First-principles data

We ran PBEsol at r2SCAN's lattice on interstitial carbon ($\mathrm{C_{i}}$) in elemental silicon (q = +1, C2v) and found that its carbon–silicon distance for the shortest bond at the defect in a 64-site supercell is 1.777 Å. When C on O's site next to Ge on Si's site in alpha-quartz SiO2 (P3221) (charge -1, C1 symmetry) is calculated with r²SCAN, the C-Si bond distance at the defect site is 1.767 Å and the net spin magnetic moment is 1 μ_B.